Computed values

r2SCAN+D3(BJ)-ATM gives Hg substituting for Ag (site 2 of 4) in AgVO3 [P1] (1 in 8) (remark: doubtful: it includes the strain energy of another functional's geometry) a substitution energy of 0.77 eV.

PET-MAD-S 1.6+D3(BJ) (machine-learned potential) gives C_Ge (site 1 of 5) in Sn5Ge5Si2 [No. 156] (1-in-15 replacement) a substitution energy of 1.96 eV.

DFT-r2SCAN gives Re_Si (site 1 of 5) in SiC (silicon carbide) [No. 156] (1-in-20 replacement) (remark: doubtful) a substitution energy of 4.99 eV.

r2SCAN+rVV10 predicts that Cr_Y in AlB2-type yttrium diboride (1-in-8 replacement) has a substitution energy of 1.63 eV.